amorphous In-Ga-Zn oxide (In:Ga:Zn = 1:3:6), O atom (of those within 4 Å) whose 1s level changes most at an O vacancy holding one H (charge +1) by HSE06 on r²SCAN geometries (remark: such values missed their lab check; a learned potential made the glass; some sites include a lasting rearrangement of the glass) => ¹⁷O C_Q magnitude (mean of 12 sites) 4.14 MHz, smallest absolute ¹⁷O quadrupole coupling constant C_Q among 12 sites 1.90 MHz, ¹⁷O NMR quadrupolar coupling magnitude abs(C_Q), highest of 12 sites 6.05 MHz, standard deviation (1σ) of the magnitude of the ¹⁷O quadrupolar coupling constant C_Q over 12 sites 1.34 MHz